Calculated properties

| Compound | Case | Functional | Remark | Result |
|---|---|---|---|---|
| Si3N4 on the polar faces of GaN | N atom (bonded to 1 Si at 1.94 Å and 3 Ga at 1.98 to 2.12 Å; 1.9 Å from the defect's centre; 0.6 Å into the GaN from the interface at the N face (000-1) of GaN) at a Si dangling bond (backed by three N) (charge +1; 0.6 Å into the amorphous Si3N4 from the interface at the N face (000-1) of GaN) in a stack | HSE06 ΔSCF | atoms' shifts narrowly missed their lab check; one small model of the interface | N 1s CLS vs. the mean BE in the defect-free GaN interior 0.94 eV |
| HfO2(001) (monoclinic, aminated, 3.8 bridging NH2 + 3.8 bridging OH per nm²) | N atom (in F2N; bonded to 2 F, and to N of the surface) of reacted NF3 (split into F2N (on N) and F (on Hf)), θ = 0.95 nm⁻² | HSE06 ΔSCF on r2SCAN+rVV10 geometries | not checked against measurements; the surface is metastable, as it has a lower form; other products may be lower; less sure, as electrons probably drifted into a level that the hole pulls down | N 1s core-level shift with respect to N bound to 3 F atoms in gaseous NF3 -4.15 eV |